Relaxed structures from a DFT study of Y on Ga's site at the threading mixed (a+c) dislocation in GaN (P63mc)

They can include metastable forms and reference structures, such as a clean host or a free molecule. Learned potentials proposed many of the starting structures, and made any amorphous part.

The defect in the dipole's cell (Ga335N336Y, charge +1, net moment 1 μB), relaxed in r2SCAN:
672
Lattice="19.2073 -19.3712 2.4399 18.9034 19.3712 -3.2153 0 0 10.3674" pbc="T T T"
N 21.714 9.214 -1.772
N 16.966 11.994 -1.849
N 23.345 11.993 -1.788
N 20.18 11.983 -1.746
N 15.498 14.845 -1.74
N 18.752 14.767 -1.628
N 21.94 14.761 -1.623
Ga 28.04 7.449 -1.511
Ga 13.68 10.162 -1.547
Ga 15.298 7.29 -1.376
Ga 26.451 10.161 -1.372
N 20.647 17.536 -1.413
N 17.472 17.573 -1.413
Ga 16.899 10.116 -1.265
Ga 15.352 12.942 -1.29
Ga 24.911 7.424 -1.203
Ga 23.302 10.157 -1.176
Ga 24.944 12.913 -1.18
Ga 26.615 4.718 -1.13
Ga 18.548 7.349 -1.137
Ga 21.757 7.388 -1.084
Ga 20.12 10.131 -1.141
Ga 18.586 12.895 -1.108
Ga 21.784 12.905 -1.079
Ga 17.176 15.7 -0.968
Ga 20.331 4.614 -0.914
Ga 23.505 4.649 -0.941
Ga 20.382 15.673 -0.919
Ga 28.593 2.09 -0.795
Ga 25.45 1.917 -0.7
Ga 19.102 18.454 -0.692
Ga 35.369 1.001 -0.604
Ga 32.217 1.262 -0.601
Ga 19.135 1.825 -0.627
Ga 22.293 1.868 -0.638
Ga 30.321 -0.506 -0.488
Ga 27.352 -0.806 -0.353
N 32.565 4.781 -0.379
Ga 24.205 -0.886 -0.336
N 7.083 4.639 -0.279
Ga 12.854 0.539 -0.128
Ga 34.173 3.79 -0.112
N 10.358 4.573 -0.109
N 8.86 7.39 -0.064
Ga 9.886 0.842 0.034
Ga 6.74 0.913 0.045
Ga 3.582 0.922 0.06
N 10.52 10.196 0.093
N 31.384 -4.349 0.201
N 12.12 7.32 0.224
Ga 16.788 -3.798 0.309
Ga 29.465 -3.555 0.293
Ga 5.448 3.696 0.267
Ga 8.657 3.665 0.334
N 29.551 4.798 0.261
N 13.723 4.403 0.413
N 27.979 7.47 0.429
N 13.729 10.166 0.427
Ga 7.208 6.467 0.453
Ga 11.929 3.576 0.561
Ga 10.427 6.413 0.642
N 15.331 7.279 0.596
N 26.407 10.183 0.572
Ga 31.299 -6.266 0.738
N 12.204 -4.769 0.724
Ga 31.188 4.081 0.707
N 24.89 7.418 0.743
N 16.922 10.121 0.702
N 15.391 12.965 0.68
Ga 15.395 -6.588 0.826
N 26.591 4.691 0.812
N 18.566 7.33 0.826
N 20.119 10.134 0.816
N 23.281 10.166 0.774
N 24.9 12.946 0.768
N 10.644 -7.437 0.882
N 17.125 4.503 0.928
Ga 29.604 6.606 0.878
N 21.759 7.375 0.87
Ga 12.081 9.201 0.869
N 18.585 12.916 0.852
N 21.759 12.928 0.875
N 20.358 4.581 1.046
N 23.517 4.624 1.01
Ga 13.675 6.289 1.024
N 17.164 15.731 0.991
N 20.347 15.707 1.035
N 33.494 -1.668 1.053
Ga 28.018 9.274 1.058
Ga 13.716 12.03 1.083
N 7.554 -7.389 1.236
Ga 13.849 -4.054 1.177
N 28.645 2.012 1.157
Ga 15.283 9.167 1.197
Ga 12.277 -6.585 1.331
N 9.231 -4.667 1.269
Ga 33.074 -3.561 1.27
N 32.242 1.331 1.336
N 16.005 1.637 1.349
N 19.161 1.78 1.331
N 22.324 1.835 1.319
N 25.484 1.881 1.258
Ga 26.499 6.535 1.311
Ga 24.88 9.249 1.341
N 19.059 18.496 1.262
N 30.29 -0.528 1.437
N 35.368 1.029 1.352
Ga 28.19 3.842 1.402
Ga 16.953 6.398 1.407
Ga 18.514 9.197 1.411
Ga 16.948 11.976 1.372
Ga 23.347 11.99 1.446
Ga 15.489 14.798 1.42
Ga 10.692 -9.241 1.496
N 6.17 -4.609 1.501
Ga 20.189 6.45 1.55
Ga 23.368 6.481 1.518
Ga 21.719 9.224 1.458
Ga 20.169 11.973 1.481
N 11.203 -1.989 1.566
N 24.224 -0.921 1.618
N 27.348 -0.837 1.595
Ga 15.597 3.512 1.584
Ga 18.733 14.743 1.58
Ga 21.922 14.745 1.605
N 8.065 -1.852 1.688
N 14.758 -1.37 1.7
N 17.894 -1.057 1.716
N 21.068 -0.964 1.652
Ga 18.805 3.652 1.742
Ga 25.128 3.739 1.676
Ga 9.165 -6.507 1.78
Ga 10.833 -3.826 1.85
N 4.908 -1.833 1.768
Ga 35.157 -0.858 1.773
N 12.832 0.567 1.801
Ga 21.99 3.7 1.765
N 34.142 3.865 1.821
Ga 17.449 17.539 1.808
Ga 20.62 17.514 1.811
N 23.005 -3.71 1.926
N 26.192 -3.67 1.949
Ga 32.109 -0.589 1.901
N 19.857 -3.75 2.009
N 3.603 0.943 2.015
N 6.764 0.939 1.999
N 9.901 0.88 1.985
Ga 23.956 0.953 2.035
Ga 27.139 1.047 1.975
Ga 30.363 1.485 2.03
N 23.075 -14.724 2.126
Ga 7.772 -3.71 2.138
Ga 17.664 0.831 2.099
Ga 20.797 0.911 2.071
Ga 33.857 2.011 2.136
N 19.908 -14.715 2.195
N 24.827 -11.971 2.249
N 21.613 -6.489 2.177
N 24.805 -6.463 2.154
N 16.761 -3.884 2.245
N 29.406 -3.524 2.183
Ga 14.654 0.577 2.246
N 5.471 3.718 2.224
N 21.63 -11.98 2.268
N 23.264 -9.228 2.252
N 26.481 -9.203 2.31
N 28.046 -6.408 2.297
Ga 4.643 -3.692 2.263
Ga 29.01 -1.64 2.338
N 8.688 3.697 2.297
N 16.786 -14.654 2.389
N 18.473 -11.968 2.43
N 20.088 -9.248 2.352
N 18.466 -6.54 2.363
Ga 19.544 -1.884 2.43
Ga 22.698 -1.839 2.368
Ga 25.855 -1.789 2.353
Ga 12.879 -1.4 2.404
Ga 9.708 -1.004 2.388
N 7.227 6.481 2.412
Ga 19.629 -18.444 2.54
Ga 16.388 -2.036 2.527
Ga 3.361 -0.922 2.5
Ga 6.528 -0.93 2.457
N 11.962 3.594 2.52
N 31.062 3.755 2.522
N 16.932 -9.258 2.613
Ga 24.632 -4.587 2.642
N 10.463 6.426 2.609
Ga 21.483 -15.68 2.73
N 15.332 -11.938 2.749
N 31.355 -6.323 2.725
Ga 21.472 -4.625 2.675
Ga 11.564 1.698 2.714
Ga 2.056 1.849 2.743
Ga 8.388 1.818 2.728
Ga 5.219 1.851 2.717
Ga 18.348 -15.664 2.846
Ga 23.227 -7.374 2.831
N 15.335 -6.562 2.765
Ga 18.379 -4.687 2.848
Ga 27.858 -4.506 2.754
N 29.543 6.538 2.817
N 12.116 9.193 2.843
Ga 20.064 -12.915 2.942
Ga 23.223 -12.907 2.852
Ga 21.693 -10.154 2.932
Ga 24.869 -10.128 2.905
Ga 20.081 -7.413 2.942
Ga 26.431 -7.332 2.884
Ga 7.099 4.61 2.943
Ga 32.672 4.681 2.868
Ga 28.078 -10.119 3.029
N 13.783 -9.242 3.006
N 13.722 -3.785 2.997
N 13.736 6.294 3.002
N 27.97 9.242 2.998
N 13.734 12.06 3.05
Ga 18.549 -10.163 3.114
Ga 29.668 -7.285 3.127
Ga 10.36 4.53 3.103
Ga 16.939 -12.882 3.178
N 12.201 -11.897 3.196
Ga 16.964 -7.443 3.228
Ga 8.842 7.368 3.152
N 15.314 9.167 3.168
N 12.213 -6.528 3.271
Ga 15.316 -4.726 3.321
N 33.128 -3.552 3.268
N 28.096 3.743 3.343
N 26.447 6.487 3.254
N 24.854 9.231 3.287
Ga 10.467 10.164 3.305
N 16.968 11.994 3.339
Ga 15.411 -10.145 3.443
N 10.636 -9.208 3.437
N 16.98 6.377 3.373
Ga 12.079 7.295 3.433
N 18.529 9.193 3.372
N 21.715 9.212 3.411
N 20.185 11.979 3.438
N 23.347 11.992 3.396
N 15.6 14.838 3.403
Ga 31.446 -4.52 3.496
N 15.538 3.519 3.524
Ga 29.698 4.746 3.504
N 20.18 6.426 3.506
N 23.337 6.448 3.468
N 18.794 14.759 3.542
Ga 13.829 -12.802 3.592
N 25.064 3.685 3.623
Ga 13.762 4.419 3.648
Ga 13.683 10.156 3.643
N 21.954 14.758 3.558
Ga 13.839 -7.449 3.665
N 9.107 -6.463 3.723
N 35.118 -0.82 3.723
N 18.764 3.62 3.7
N 21.942 3.656 3.719
Ga 28.04 7.448 3.672
N 10.74 -3.74 3.787
N 32.081 -0.58 3.84
Ga 15.299 7.288 3.808
Ga 26.452 10.161 3.811
N 20.656 17.537 3.768
N 17.488 17.582 3.774
Ga 12.264 -10.109 3.866
N 27.075 0.988 3.936
Ga 16.9 10.114 3.92
Ga 15.353 12.94 3.9
Ga 12.354 -4.732 3.969
N 17.614 0.789 4.049
N 20.742 0.862 4.024
N 23.894 0.901 3.991
N 30.291 1.354 3.968
Ga 18.548 7.349 4.047
Ga 24.911 7.424 3.981
Ga 20.121 10.128 4.043
Ga 23.303 10.156 4.007
Ga 24.946 12.913 4.003
Ga 10.709 -7.42 4.126
N 7.709 -3.659 4.084
N 33.845 2.088 4.085
Ga 17.082 4.555 4.141
Ga 26.614 4.718 4.053
Ga 21.757 7.387 4.1
Ga 18.595 12.891 4.076
Ga 21.788 12.903 4.105
N 4.593 -3.651 4.213
Ga 33.468 -1.738 4.237
N 14.615 0.548 4.179
Ga 23.503 4.65 4.242
Ga 17.281 15.705 4.236
N 22.642 -1.89 4.322
N 25.802 -1.842 4.309
N 28.94 -1.73 4.294
N 12.825 -1.328 4.339
N 9.653 -0.952 4.347
Ga 20.33 4.614 4.27
Ga 20.41 15.673 4.266
N 19.49 -1.939 4.384
N 6.473 -0.884 4.412
Ga 28.588 2.089 4.387
N 19.642 -18.419 4.495
Ga 7.579 -7.388 4.477
Ga 9.258 -4.694 4.512
N 16.383 -2.116 4.476
N 3.311 -0.881 4.454
Ga 22.289 1.869 4.545
Ga 25.443 1.921 4.481
Ga 19.123 18.463 4.493
N 21.414 -4.668 4.626
N 24.59 -4.625 4.599
Ga 35.348 0.979 4.563
Ga 32.209 1.255 4.578
Ga 15.983 1.716 4.571
Ga 19.133 1.825 4.556
N 21.497 -15.66 4.683
Ga 6.162 -4.625 4.736
N 27.81 -4.57 4.706
Ga 30.309 -0.516 4.699
N 11.503 1.783 4.673
N 2.007 1.89 4.696
N 5.176 1.89 4.671
N 8.351 1.864 4.685
N 18.346 -15.64 4.794
N 23.229 -12.894 4.806
N 23.201 -7.393 4.785
N 26.423 -7.355 4.847
N 18.297 -4.745 4.792
Ga 11.152 -2.072 4.798
Ga 24.191 -0.885 4.846
Ga 27.318 -0.791 4.824
N 32.568 4.781 4.804
N 20.053 -12.902 4.891
N 21.675 -10.154 4.883
N 24.87 -10.129 4.862
N 20.032 -7.434 4.888
Ga 8.032 -1.884 4.914
Ga 14.734 -1.283 4.938
Ga 17.875 -0.994 4.938
Ga 21.041 -0.924 4.879
N 7.081 4.636 4.905
N 28.092 -10.132 4.994
Ga 4.879 -1.854 4.996
N 16.907 -12.863 5.119
N 18.511 -10.164 5.058
N 29.672 -7.337 5.095
Ga 12.853 0.539 5.056
Ga 34.171 3.784 5.07
N 10.357 4.571 5.075
N 8.855 7.381 5.119
N 16.892 -7.474 5.17
Ga 19.843 -3.711 5.242
Ga 22.974 -3.678 5.155
Ga 26.146 -3.635 5.176
Ga 9.885 0.841 5.217
Ga 3.577 0.921 5.243
Ga 6.738 0.912 5.228
Ga 18.107 -17.503 5.256
N 15.194 -4.812 5.258
Ga 29.342 -3.532 5.312
N 10.502 10.167 5.278
Ga 19.957 -14.754 5.43
Ga 23.108 -14.752 5.355
N 15.353 -10.163 5.384
Ga 21.609 -6.465 5.409
Ga 24.78 -6.436 5.379
N 31.113 -4.475 5.36
N 29.551 4.801 5.444
N 12.12 7.314 5.407
N 13.76 -12.848 5.532
Ga 21.658 -11.992 5.501
Ga 24.834 -11.981 5.475
Ga 23.267 -9.219 5.482
Ga 26.462 -9.2 5.532
Ga 27.996 -6.387 5.517
Ga 16.786 -3.799 5.492
Ga 5.446 3.695 5.45
Ga 8.656 3.664 5.518
Ga 16.859 -14.707 5.629
Ga 20.113 -9.241 5.59
N 13.762 -7.481 5.605
Ga 18.487 -6.513 5.604
N 13.724 4.401 5.597
Ga 7.205 6.463 5.638
N 27.979 7.471 5.612
N 13.734 10.155 5.614
Ga 18.524 -11.988 5.67
Ga 11.928 3.575 5.745
N 12.201 -10.139 5.805
Ga 10.426 6.41 5.825
N 15.332 7.275 5.781
N 26.407 10.183 5.756
Ga 16.98 -9.27 5.855
Ga 31.235 -6.38 5.897
N 12.204 -4.77 5.908
Ga 31.189 4.086 5.887
N 24.89 7.419 5.926
N 16.922 10.121 5.885
N 15.381 12.977 5.866
Ga 15.399 -11.975 5.991
Ga 15.394 -6.589 6.01
N 26.589 4.693 5.995
N 18.565 7.33 6.01
N 20.12 10.133 6
N 23.281 10.166 5.957
N 18.586 12.916 6.035
N 24.901 12.946 5.951
N 10.645 -7.438 6.066
N 17.125 4.502 6.112
Ga 29.605 6.609 6.062
N 21.758 7.375 6.053
Ga 12.081 9.196 6.05
N 21.76 12.928 6.058
N 33.545 -1.562 6.204
N 20.357 4.582 6.23
N 23.515 4.626 6.193
Ga 13.675 6.287 6.207
Ga 28.018 9.274 6.242
N 17.211 15.73 6.188
N 20.363 15.707 6.221
Ga 13.842 -9.272 6.25
N 28.643 2.018 6.34
Ga 13.691 12.033 6.265
Ga 12.272 -11.934 6.439
N 7.556 -7.389 6.42
Ga 13.848 -4.053 6.361
N 25.475 1.89 6.439
Ga 15.283 9.165 6.381
N 19.077 18.502 6.445
Ga 12.277 -6.585 6.514
N 9.233 -4.668 6.452
N 35.384 1.069 6.523
N 32.246 1.348 6.518
N 16.004 1.637 6.533
N 19.16 1.781 6.515
N 22.32 1.837 6.502
Ga 26.499 6.537 6.494
Ga 24.88 9.25 6.525
Ga 33.571 -3.374 6.643
N 30.296 -0.515 6.624
Ga 28.19 3.848 6.583
Ga 16.954 6.397 6.591
Ga 18.514 9.197 6.595
Ga 21.72 9.224 6.643
Ga 16.943 11.977 6.551
Ga 23.347 11.989 6.63
Ga 10.692 -9.242 6.68
N 6.175 -4.61 6.683
N 11.204 -1.988 6.75
Ga 20.188 6.451 6.733
Ga 23.367 6.483 6.702
Ga 20.169 11.971 6.664
Ga 15.542 14.795 6.675
N 21.062 -0.963 6.836
N 24.212 -0.916 6.8
N 27.31 -0.801 6.77
Ga 15.596 3.512 6.767
Ga 18.759 14.738 6.782
Ga 21.931 14.743 6.792
N 8.067 -1.851 6.871
N 14.757 -1.371 6.883
N 17.891 -1.057 6.9
Ga 18.804 3.652 6.926
Ga 21.989 3.701 6.949
Ga 25.125 3.745 6.861
Ga 9.166 -6.507 6.963
Ga 10.834 -3.826 7.033
N 4.912 -1.832 6.951
Ga 35.213 -0.79 6.967
N 12.831 0.568 6.985
N 34.143 3.874 7.004
Ga 17.474 17.545 6.999
Ga 20.631 17.515 6.999
N 22.991 -3.709 7.11
N 26.149 -3.66 7.137
Ga 32.118 -0.555 7.092
N 18.056 -17.455 7.208
N 19.852 -3.75 7.193
N 29.246 -3.437 7.215
N 3.607 0.945 7.198
N 6.766 0.94 7.182
N 9.901 0.881 7.169
Ga 23.952 0.957 7.219
Ga 27.128 1.071 7.162
Ga 30.367 1.51 7.214
N 23.073 -14.725 7.309
N 24.799 -6.461 7.337
Ga 7.775 -3.71 7.321
Ga 17.663 0.831 7.283
Ga 20.795 0.912 7.255
Ga 33.863 2.024 7.324
N 19.904 -14.72 7.379
N 24.826 -11.972 7.433
N 23.261 -9.229 7.436
N 21.61 -6.49 7.361
N 16.759 -3.884 7.429
Ga 4.652 -3.692 7.446
Ga 14.653 0.577 7.43
N 5.474 3.72 7.408
N 21.628 -11.982 7.451
N 20.087 -9.25 7.536
N 26.479 -9.202 7.494
N 18.464 -6.541 7.547
N 28.042 -6.388 7.486
Ga 25.84 -1.777 7.539
Ga 28.959 -1.588 7.489
N 8.689 3.699 7.48
N 16.783 -14.658 7.572
N 18.472 -11.97 7.614
Ga 19.541 -1.884 7.614
Ga 22.691 -1.838 7.553
Ga 12.878 -1.399 7.588
Ga 9.709 -1.003 7.571
Ga 6.531 -0.929 7.641
N 7.231 6.487 7.597
Ga 19.62 -18.447 7.721
Ga 16.387 -2.036 7.711
Ga 3.369 -0.92 7.684
N 11.962 3.595 7.704
N 31.059 3.755 7.702
N 16.932 -9.259 7.797
Ga 24.612 -4.588 7.83
N 10.464 6.43 7.792
Ga 21.48 -15.682 7.913
N 15.332 -11.938 7.933
N 15.334 -6.562 7.949
N 31.331 -6.438 7.862
Ga 21.464 -4.626 7.86
Ga 27.813 -4.472 7.921
Ga 11.564 1.699 7.898
Ga 8.389 1.819 7.912
Ga 2.062 1.853 7.927
Ga 5.222 1.853 7.901
Ga 18.342 -15.672 8.027
Ga 23.221 -12.908 8.036
Ga 23.225 -7.376 8.015
Ga 18.376 -4.688 8.033
N 29.543 6.538 8
N 12.118 9.196 8.024
Ga 20.062 -12.918 8.125
Ga 21.691 -10.155 8.116
Ga 24.867 -10.127 8.088
Ga 20.08 -7.414 8.125
Ga 26.429 -7.328 8.065
Ga 7.101 4.615 8.128
Ga 32.67 4.683 8.053
Ga 28.068 -10.132 8.218
N 13.783 -9.242 8.19
N 13.722 -3.785 8.181
N 13.735 6.296 8.186
N 27.97 9.242 8.182
N 13.729 12.064 8.245
Ga 18.548 -10.165 8.298
Ga 29.663 -7.325 8.316
Y 31.186 -4.244 8.282
Ga 10.36 4.533 8.287
Ga 8.848 7.379 8.337
Ga 16.938 -12.885 8.361
N 12.202 -11.896 8.38
Ga 16.963 -7.444 8.412
N 26.447 6.487 8.438
N 15.312 9.169 8.353
N 12.213 -6.528 8.454
Ga 15.315 -4.727 8.505
N 33.326 -3.43 8.5
N 28.096 3.743 8.526
N 24.853 9.231 8.471
Ga 10.489 10.195 8.492
Ga 15.411 -10.146 8.627
N 10.636 -9.208 8.621
N 16.979 6.378 8.557
Ga 12.079 7.299 8.617
N 18.529 9.194 8.556
N 15.537 3.519 8.707
Ga 29.698 4.747 8.69
N 20.18 6.426 8.69
N 23.337 6.448 8.652
Ga 13.83 -12.802 8.776
Ga 13.838 -7.449 8.849
N 25.066 3.683 8.808
Ga 13.762 4.42 8.832
N 9.108 -6.463 8.907
N 35.168 -0.772 8.913
N 18.764 3.62 8.884
N 21.943 3.656 8.903
Ga 12.264 -10.109 9.049
N 10.741 -3.74 8.971
N 32.107 -0.58 9.025
N 27.086 0.984 9.125
Ga 12.353 -4.733 9.153
N 17.615 0.789 9.233
N 20.745 0.861 9.208
N 23.9 0.9 9.176
N 30.302 1.361 9.152
Ga 10.709 -7.42 9.31
N 7.711 -3.659 9.267
N 33.853 2.094 9.272
Ga 17.082 4.555 9.325
N 4.599 -3.651 9.397
N 14.616 0.548 9.363
N 22.654 -1.889 9.508
N 25.825 -1.839 9.496
N 28.984 -1.743 9.465
Ga 33.544 -1.679 9.469
N 12.826 -1.328 9.523
N 9.654 -0.952 9.531
N 19.494 -1.939 9.569
N 3.318 -0.879 9.637
N 6.476 -0.883 9.596
N 19.648 -18.412 9.678
Ga 7.579 -7.388 9.661
Ga 9.259 -4.694 9.696
N 16.385 -2.116 9.66
N 21.426 -4.665 9.811
N 24.622 -4.62 9.789
Ga 15.984 1.716 9.755
N 21.5 -15.656 9.866
Ga 6.165 -4.626 9.921
N 27.919 -4.542 9.909
N 11.504 1.784 9.857
N 2.013 1.893 9.879
N 5.179 1.892 9.855
N 8.352 1.866 9.869
N 18.35 -15.628 9.976
N 23.232 -12.89 9.99
N 24.875 -10.123 10.046
N 23.208 -7.388 9.969
N 26.439 -7.343 10.029
N 18.302 -4.743 9.977
Ga 11.153 -2.072 9.982
N 20.055 -12.897 10.074
N 21.678 -10.151 10.066
N 20.036 -7.432 10.072
Ga 8.034 -1.884 10.098
Ga 14.736 -1.282 10.122
Ga 17.878 -0.994 10.122
Ga 21.047 -0.925 10.063
N 18.512 -10.162 10.242
N 28.104 -10.114 10.184
Ga 4.883 -1.854 10.181
N 16.908 -12.859 10.302
N 29.72 -7.282 10.296
Ga 22.991 -3.677 10.34
Ga 18.121 -17.484 10.441
N 16.893 -7.472 10.354
N 15.196 -4.812 10.443
Ga 19.849 -3.711 10.426
Ga 26.191 -3.63 10.363
Ga 23.111 -14.749 10.539
Ga 19.961 -14.748 10.614
N 15.353 -10.162 10.568
Ga 21.614 -6.463 10.593
Ga 24.79 -6.433 10.564
N 13.759 -12.847 10.716
Ga 21.661 -11.989 10.685
Ga 24.837 -11.977 10.659
Ga 23.27 -9.216 10.666
Ga 26.468 -9.192 10.717
Ga 28.018 -6.384 10.7
Ga 16.861 -14.702 10.813
Ga 20.115 -9.24 10.773
N 13.762 -7.48 10.789
Ga 18.489 -6.512 10.788
Ga 18.526 -11.985 10.853
N 12.201 -10.138 10.988
Ga 16.981 -9.269 11.039
Ga 15.398 -11.974 11.175
Ga 13.842 -9.271 11.434
Ga 12.271 -11.933 11.623
N 18.071 -17.441 12.394
